DFT results

| Crystal | Method | Remark | Result |
|---|---|---|---|
| amorphous Al0.55Si0.3La0.15O1.081N0.38 | r²SCAN+rVV10 | a learned potential made the glass; this method failed its lab check; its conductivities tend to be low | Allen-Feldman thermal conductivity (100 K) 0.411 W/(m K); Allen-Feldman thermal conductivity (150 K) 0.619 W/(m K); Allen-Feldman thermal conductivity (200 K) 0.774 W/(m K); Allen-Feldman thermal conductivity (250 K) 0.888 W/(m K); Allen-Feldman thermal conductivity (400 K) 1.08 W/(m K); Allen-Feldman thermal conductivity (500 K) 1.15 W/(m K) |
| amorphous Ge34Te66 (at.%) | r²SCAN+rVV10 | a learned potential made the glass; this method failed its lab check; its conductivities tend to be low | Allen-Feldman thermal conductivity (600 K) 0.140 W/(m K) |
| amorphous Ge11Si11As30Te48 (at.%) | r²SCAN+rVV10 | a learned potential made the glass; this method failed its lab check; its conductivities tend to be low | Allen-Feldman thermal conductivity (600 K) 0.129 W/(m K) |
| amorphous Ge5Te14S81 (at.%) | r²SCAN+rVV10 | a learned potential made the glass; this method failed its lab check; its conductivities tend to be low | Allen-Feldman thermal conductivity (600 K) 0.158 W/(m K) |
| amorphous B60C17N15H8 (density 2.468 g/cm³) | r²SCAN+rVV10 | a learned potential made the glass; this method failed its lab check; its conductivities tend to be low | Allen-Feldman thermal conductivity (600 K) 2.41 W/(m K) |
| amorphous Ga7Ge35Se58 (at.%) | r²SCAN+rVV10 | a learned potential made the glass; this method failed its lab check; its conductivities tend to be low | Allen-Feldman thermal conductivity (100 K) 0.161 W/(m K); Allen-Feldman thermal conductivity (150 K) 0.174 W/(m K); Allen-Feldman thermal conductivity (200 K) 0.180 W/(m K); Allen-Feldman thermal conductivity (250 K) 0.183 W/(m K); Allen-Feldman thermal conductivity (400 K) 0.186 W/(m K); Allen-Feldman thermal conductivity (500 K) 0.187 W/(m K) |
| amorphous Hf0.68Al0.2Zr0.12O1.2N0.467 | r²SCAN+rVV10 | a learned potential made the glass; this method failed its lab check; its conductivities tend to be low | Allen-Feldman thermal conductivity (100 K) 0.392 W/(m K); Allen-Feldman thermal conductivity (150 K) 0.546 W/(m K); Allen-Feldman thermal conductivity (200 K) 0.668 W/(m K); Allen-Feldman thermal conductivity (250 K) 0.760 W/(m K); Allen-Feldman thermal conductivity (400 K) 0.915 W/(m K); Allen-Feldman thermal conductivity (500 K) 0.964 W/(m K) |
| amorphous Zr0.61Hf0.39O0.8N0.8 | r²SCAN+rVV10 | a learned potential made the glass; this method failed its lab check; its conductivities tend to be low | Allen-Feldman thermal conductivity (600 K) 1.03 W/(m K) |